DFT results

Compound, Space group, Theory, Result
Na4CdTeO6, "C2, No. 5", r²SCAN, effective mass of electrons at an angle of 3° to the crystallographic c axis 0.41 mₑ; me* perpendicular to that axis 0.38 mₑ
MgCu2-type ThRu2, -, r²SCAN, interband contribution to ε2 at 0.5 eV 122; interband contribution to ε2 at 0.75 eV 113; interband contribution to ε2 at 1 eV 82; interband contribution to ε2 at 1.25 eV 79; interband contribution to ε2 at 1.5 eV 36; interband contribution to ε2 at 2 eV 28